Crystal	Case	Functional	Remark	Average energy above EV of the second-lowest majority-spin Hf d-derived level in the CB [eV]	Bottom of the second-lowest majority-spin Hf d level in the conduction band above the valence band edge [eV]	top of the second-lowest majority-spin Hf d-derived conduction-band level, measured from the valence band maximum [eV]	Filling of the second-lowest majority-spin Hf d level in the conduction band [%]	Fraction on the hafnium atom of the second-lowest majority-spin Hf d level in the conduction band [%]
GaAs:Hf (F-43m, [Hf] = 1.4×10²¹ cm⁻³, 6.25% of the Ga sublattice)	periodic array of neutral dopants, at the undoped r2SCAN lattice, no spin-orbit coupling	DFT-r2SCAN	not checked against measurements	2.25	1.92	2.53	0.0	33